CdZn3O4 (P3m1) | SevenNet-l3i5 (machine-learned potential) | cell volume per atom: 13.5 Å3/atom